Computed values

Compound  Symmetry  Case  Method  Remark  Change in work of separation per Mo solute atom vs. the undoped crystal, without surface relaxation [eV]  Peak cohesive stress in unrelaxed cleavage, approximated by the stress at r2SCAN's peak-stress opening [GPa]  Relative change in maximum cleavage stress with respect to the pristine crystal, estimated at the separation where the r²SCAN traction peaks [%]
Rh  Fm-3m, #225  (111) cleavage with Mo replacing Rh atoms at the fracture plane, Γ_Mo = 4.0 nm⁻² (1 per 4 primitive 2D cells), cell charge q = 0, cleaved between atomic planes spaced by 2.19 Å  RPBE on rescaled r2SCAN geometries  not checked against measurements; may be of another magnetic state  0.62  31.6  6.1